Calculated properties

With RPBE on rescaled r2SCAN geometries, we obtain for an added sulfur atom in amorphous Ta₄N₅ (average over simulation cells, zero-point energy not included) (remark: not checked against measurements; leaves out a cell with no converged saddle; for H in metallic glasses such barriers are mostly above the measured ones; a learned potential made the glass) a per-atom activation energy of the permeation coefficient with spin-triplet S₂ gas as the reference of 2.75 eV.

Calculations on an added chlorine atom in amorphous W₄N (in one cell, at the highest saddle of the easiest endless path, with nearby atoms W 2.25, W 2.28, W 2.40, W 2.47 Å away, without zero-point energy) with RPBE on rescaled r2SCAN geometries (remark: not checked against measurements; for H in metallic glasses such barriers are mostly above the measured ones; a learned potential made the glass) yield an activation energy for permeation per atom relative to Cl₂ gas of 4.61 eV.

Calculations on an added carbon atom in amorphous Mo₂C (in one cell, at the highest saddle of the easiest endless path, with nearby atoms Mo 1.91, Mo 1.98, Mo 2.14, Mo 2.15, C 2.18 Å away, without zero-point energy) with RPBE on rescaled r2SCAN geometries (remark: not checked against measurements; exchange with the host's own atoms wasn't searched, and may be easier; for H in metallic glasses such barriers are mostly above the measured ones; a learned potential made the glass) yield an E_a,perm per atom (diamond reference) of 2.12 eV and an E_a,diff of 2.64 eV.

With DFT (r2SCAN), we obtain for an added oxygen atom in amorphous Ta₃₉Al₁₄N₄₇ (one simulation cell, top saddle of the lowest-energy percolating diffusion path, with Al at 1.90 Å, Al at 1.94 Å and Ta at 1.99 Å, ZPE neglected) (remark: not checked against measurements; an unconverged hop may be higher; for H in metallic glasses such barriers are mostly above the measured ones; a learned potential made the glass) a per-atom activation energy of the permeation coefficient with spin-triplet O₂ gas as the reference of -2.24 eV.

Calculations on an added sulfur atom in amorphous Ru₅₀Ta₅₀ (in one cell, at the highest saddle of the easiest endless path, with nearby atoms Ru 2.25, Ta 2.30, Ta 2.35, Ta 2.37, Ru 2.38, Ta 2.71 Å away, without zero-point energy) with RPBE on rescaled r2SCAN geometries (remark: not checked against measurements; for H in metallic glasses such barriers are mostly above the measured ones; a learned potential made the glass) yield a per-atom activation energy of the permeation coefficient with spin-triplet S₂ gas as the reference of 0.78 eV and an E_a,diff of 2.45 eV.

With PBEsol on rescaled r2SCAN geometries, we obtain for an added sulfur atom in amorphous WSi₂ (in one cell, at the highest saddle of the easiest endless path, with nearby atoms Si 2.11, Si 2.12, Si 2.34, W 2.72 Å away, without zero-point energy) (remark: not checked against measurements; for H in metallic glasses such barriers are mostly above the measured ones; a learned potential made the glass) a per-atom activation energy of the permeation coefficient with spin-triplet S₂ gas as the reference of 2.09 eV.

With DFT (r2SCAN), we obtain for an added oxygen atom in amorphous Hf₄₁Si₁₁N₄₈ (average over simulation cells, zero-point energy not included) (remark: not checked against measurements; an unconverged hop may be higher; the glass itself settled at a saddle, which makes this unsure; for H in metallic glasses such barriers are mostly above the measured ones; a learned potential made the glass) a per-atom activation energy of the permeation coefficient with spin-triplet O₂ gas as the reference of -2.61 eV.